Calculations on the scandium gallium nitride Sc2GaN3 (Pm, no. 6) (on the lattice of In2GaN3) with PBE yield a calculated band gap of 2.23 eV.
With PBEsol, we obtain for SiSn (Pmma, no. 51) (-2.4% biaxial strain in the (001) plane) a strain energy of 10.95 meV atom⁻¹ and a mean biaxial stress (tension positive) of -2.726 GPa.
With r2SCAN, we obtain for an isolated sheet of TiHf2S4Se2 (remark: doubtful: it includes the strain energy of another functional's geometry) a ΔH_f of -1.62 eV/atom.
With GLLB-SC, we obtain for In2GaP3 (Imm2) (+1.5% uniaxial strain along [100], other dimensions held) a m_e* of 0.11 mₑ.
With PBEsol, we obtain for HgZnPI (Pmm2, no. 25) a calculated band gap of 1.16 eV.
Calculations on Ga2SbBr (P-6m2, no. 187) with rev-vdW-DF2 yield an a-axis lattice constant of 3.720 angstrom, a lattice parameter c of 20.05 angstrom, a ρ_calc of 4.714 g/cc and a mean nearest-neighbor separation of 2.683 angstrom.
With LDA, we obtain for TiSnSi2O8 (C2, no. 5) (remark: doubtful: the cells may differ in a second way, such as a distortion that only some of them made, so their differences needn't come from the stated change) a harmonic mean of the directional hole effective masses of 3.623 mₑ.
Calculations on the aluminum indium oxide AlInO3 (R3c, no. 161) (at 10 GPa) with PBE yield a m_e* of 0.30 mₑ.
With HSE06, we obtain for the magnesium zinc telluride MgZn5Te6 (R3, no. 146) a calculated minimum direct band gap of 2.304 eV.
As measured, CdS (P63mc) has a band gap of 2.4 eV (295 K). Calculations on rock-salt cadmium sulfide (Fm-3m, no. 225) with GW (G₀W₀@PBE) yield a calculated minimum direct band gap of 2.623 eV.
With PBE, we obtain for intermetallic PtNiAl2 (P21, no. 4) (+0.8% biaxial strain in the (010) plane) a strain energy of 1.615 meV atom⁻¹ and a mean biaxial stress (tension positive) of 2.319 GPa.
Calculations on the chromium iron platinum phosphide CrFePt2P2 (P-62m, no. 189) with PBEsol (remark: doubtful: it includes the strain energy of another functional's geometry) yield a ΔH_f of -0.30 eV/atom.
With PBE+D3(BJ), we obtain for SnSSe (P63mc, no. 186) an average volume per atom of 23.9 Å³ per atom.
With PBE+U, we obtain for the cadmium chromium oxide CdCr3O7 (R-3, no. 148) a magnetic moment per atom of 0.55 Bohr magnetons per atom.
With PBEsol, we obtain for an isolated sheet of As4Se3S3 (+1% uniaxial strain along a shortest lattice vector) an in-plane strain perpendicular to the loading direction of -0.232 %.
With PBE, we obtain for TiSn3O8 (Immm) (remark: without LO-TO splitting) a highest-frequency Γ mode without LO–TO splitting of 718 1/cm.
With PBEsol, we obtain for VZrCN (R3m, no. 160) an electronic density of states near the Fermi level (within about 0.2 eV) of 0.436 states/eV per atom and an average electron speed at the Fermi level of 4.103 10⁵ m/s.
With r2SCAN+D4, we obtain for Al4TeSeS2 (P3m1, no. 156) (+3% uniaxial strain along [11-20]) a calculated minimum direct band gap of 1.477 eV.
Calculations on intermetallic GdPt4In (F-43m, no. 216) with WC yield an electronic density of states near the Fermi level (within about 0.2 eV) of 0.567 states/eV per atom, a spin polarisation in the vicinity of the Fermi level of -1.42 % and a largest on-site spin moment of 6.904 μB.
In the lab, LiCrS2 (P-3m1) shows a density of 3.26 g/cm³ (ordered NiAs type, X-ray density, X-ray diffraction) and a = 3.456, c = 6.02 Å (filled CdI2 type). With PBEsol, we obtain for the lithium chromium sulfide LiCrS2 (P-3m1, no. 164) (remark: not the ground state) a ρ_calc of 3.357 g/cc, a mean nearest-neighbor separation of 2.434 angstrom, an a-axis lattice constant of 3.454 angstrom, a lattice parameter c of 5.890 angstrom and a mean distance d_avg of the 6 nearest atoms from the Cr site of 2.386 angstrom.
With PET-OMat-S (machine-learned potential), we obtain for intermetallic AlTaNbMo3 (Cmm2, no. 35) a frequency of the lowest Γ-point optical mode (negative values denote imaginary frequencies) of 43.48 1/cm.
With MACE-MPA-0 (machine-learned potential), we obtain for BaCd2PSb (P3m1, no. 156) (remark: without LO-TO splitting) a highest-frequency Γ mode without LO–TO splitting of 198 1/cm.
With PBEsol, we obtain for GeBiSbS4 (I-4m2) (at 2 GPa) a (V − V_0)/V_0 of -2.890 %.
With PBEsol, we obtain for PbTiO2S (P4mm, no. 99) a calculated band gap of 0.82 eV.